LaBiCu2O2S2 in P4mm by r²SCAN shifted to the HSE06 gap → zero-frequency electronic refractive index 2.80, optical permittivity ε_opt 7.81, n(589 nm) 3.03, optical birefringence (λ → ∞) 0.115, Δn(589 nm) 0.042, photon energy hν at the 1 per micron onset of direct absorption 1.46 eV
V2O4(OH) in C2/m by r²SCAN+U shifted to the HSE06 gap → zero-frequency electronic refractive index 2.19, optical permittivity ε_opt 4.82, n(589 nm) 2.60, optical birefringence (λ → ∞) 0.251, Δn(589 nm) 1.163, photon energy hν at the 1 per micron onset of direct absorption 1.81 eV
La3Hf2O4N3 in Imm2 by r²SCAN shifted to the HSE06 gap → zero-frequency electronic refractive index 2.39, optical permittivity ε_opt 5.70, n(589 nm) 2.50, optical birefringence (λ → ∞) 0.133, Δn(589 nm) 0.172, Abbe number (νd) 15
thallium iodate (TlIO3) in R3m by r²SCAN shifted to the HSE06 gap → zero-frequency electronic refractive index 2.10, optical permittivity ε_opt 4.42, n(589 nm) 2.17, optical birefringence (λ → ∞) 0.169, Δn(589 nm) 0.192, Abbe number (νd) 21; vs expt.: TlIO3 (phase not stated): refractive index = 1.81 (at 1064 nm, along c, 298 K)
Rb2VSe2S in C2/m by r²SCAN+rVV10 shifted to the HSE06 gap → zero-frequency electronic refractive index 2.15, optical permittivity ε_opt 4.61, n(589 nm) 2.36, optical birefringence (λ → ∞) 0.320, Δn(589 nm) 0.523, photon energy hν at the 1 per micron onset of direct absorption 2.17 eV
MgFe2PaO6 in R3 by r²SCAN+U shifted to the HSE06 gap → zero-frequency electronic refractive index 2.14, optical permittivity ε_opt 4.60, n(589 nm) 2.24, optical birefringence (λ → ∞) 0.019, Δn(589 nm) 0.012, photon energy hν at the 1 per micron onset of direct absorption 3.09 eV
MnZrTe3 in P2_1/m by r²SCAN+rVV10 shifted to the HSE06 gap → zero-frequency electronic refractive index 4.18, optical permittivity ε_opt 17.5, n(589 nm) 4.24, optical birefringence (λ → ∞) 0.369, Δn(589 nm) 0.603, photon energy hν at the 1 per micron onset of direct absorption 0.54 eV
H6Si2O in P2_12_12_1 by r²SCAN+rVV10 shifted to the HSE06 gap → zero-frequency electronic refractive index 1.58, optical permittivity ε_opt 2.49, n(589 nm) 1.60, optical birefringence (λ → ∞) 0.010, Δn(589 nm) 0.010, Abbe number (νd) 45
Li2PaSe3 in Immm by r²SCAN+rVV10 shifted to the HSE06 gap → zero-frequency electronic refractive index 2.43, optical permittivity ε_opt 5.92, n(589 nm) 2.61, optical birefringence (λ → ∞) 0.113, Δn(589 nm) 0.136, photon energy hν at the 1 per micron onset of direct absorption 2.06 eV
FrCuF3 in P4/mbm by r²SCAN shifted to the HSE06 gap → zero-frequency electronic refractive index 1.62, optical permittivity ε_opt 2.62, n(589 nm) 1.64, optical birefringence (λ → ∞) 0.121, Δn(589 nm) 0.143, Abbe number (νd) 40
Ce4CmO10 in I4/mmm by r²SCAN shifted to the HSE06 gap → zero-frequency electronic refractive index 2.49, optical permittivity ε_opt 6.21, n(589 nm) 2.78, optical birefringence (λ → ∞) 0.010, Δn(589 nm) 0.006, photon energy hν at the 1 per micron onset of direct absorption 2.09 eV
XeF3 in P2_1/c by r²SCAN+rVV10 shifted to the HSE06 gap → zero-frequency electronic refractive index 1.74, optical permittivity ε_opt 3.02, n(589 nm) 1.77, optical birefringence (λ → ∞) 0.156, Δn(589 nm) 0.167, Abbe number (νd) 29
Tb(SO4)F·H2O in P2_1/c by r²SCAN shifted to the HSE06 gap → zero-frequency electronic refractive index 1.63, optical permittivity ε_opt 2.66, n(589 nm) 1.64, optical birefringence (λ → ∞) 0.036, Δn(589 nm) 0.036, Abbe number (νd) 82
Cs2PaSe3 in C2/m by r²SCAN+rVV10 shifted to the HSE06 gap → zero-frequency electronic refractive index 2.09, optical permittivity ε_opt 4.35, n(589 nm) 2.17, optical birefringence (λ → ∞) 0.050, Δn(589 nm) 0.062, photon energy hν at the 1 per micron onset of direct absorption 3.01 eV
K3Y3PaS8 in R-3m by r²SCAN+rVV10 shifted to the HSE06 gap → zero-frequency electronic refractive index 2.09, optical permittivity ε_opt 4.38, n(589 nm) 2.24, optical birefringence (λ → ∞) 0.137, Δn(589 nm) 0.291, photon energy hν at the 1 per micron onset of direct absorption 2.00 eV
Li2TlTaS4 in I-42m by r²SCAN shifted to the HSE06 gap → zero-frequency electronic refractive index 2.39, optical permittivity ε_opt 5.72, n(589 nm) 2.60, optical birefringence (λ → ∞) 0.063, Δn(589 nm) 0.129, Abbe number (νd) 7.1
TlPbBr3 in R3c by r²SCAN shifted to the HSE06 gap with spin–orbit coupling → zero-frequency electronic refractive index 2.23, optical permittivity ε_opt 4.96, n(589 nm) 2.45, optical birefringence (λ → ∞) 0.075, Δn(589 nm) 0.104, photon energy hν at the 1 per micron onset of direct absorption 2.26 eV
Ra3HgNb2O9 in P-3m1 by r²SCAN shifted to the HSE06 gap → zero-frequency electronic refractive index 2.16, optical permittivity ε_opt 4.69, n(589 nm) 2.23, optical birefringence (λ → ∞) 0.018, Δn(589 nm) 0.019, Abbe number (νd) 26
KTl3Br4 in Cmmm by r²SCAN+rVV10 shifted to the HSE06 gap → zero-frequency electronic refractive index 2.06, optical permittivity ε_opt 4.23, n(589 nm) 2.16, optical birefringence (λ → ∞) 0.005, Δn(589 nm) 0.006, Abbe number (νd) 14
NH4F·NH3 in Pca2_1 by r²SCAN+rVV10 shifted to the HSE06 gap → zero-frequency electronic refractive index 1.41, optical permittivity ε_opt 1.99, n(589 nm) 1.42, optical birefringence (λ → ∞) 0.018, Δn(589 nm) 0.019, Abbe number (νd) 76
CuSn(PO4)2 in P21/m by r²SCAN shifted to the HSE06 gap → zero-frequency electronic refractive index 1.69, optical permittivity ε_opt 2.84, n(589 nm) 1.71, optical birefringence (λ → ∞) 0.062, Δn(589 nm) 0.072, Abbe number (νd) 46
Mg4SnSe6 in Cc by r²SCAN+rVV10 shifted to the HSE06 gap → zero-frequency electronic refractive index 2.35, optical permittivity ε_opt 5.52, n(589 nm) 2.52, optical birefringence (λ → ∞) 0.135, Δn(589 nm) 0.190, photon energy hν at the 1 per micron onset of direct absorption 2.74 eV
NaCd2InO4 in I-42m by r²SCAN shifted to the HSE06 gap → zero-frequency electronic refractive index 1.99, optical permittivity ε_opt 3.95, n(589 nm) 2.34, optical birefringence (λ → ∞) 0.004, Δn(589 nm) 0.002, photon energy hν at the 1 per micron onset of direct absorption 1.99 eV
Rb3I2Cl in P-3m1 by r²SCAN+rVV10 shifted to the HSE06 gap → zero-frequency electronic refractive index 1.66, optical permittivity ε_opt 2.77, n(589 nm) 1.70, optical birefringence (λ → ∞) 0.007, Δn(589 nm) 0.008, Abbe number (νd) 31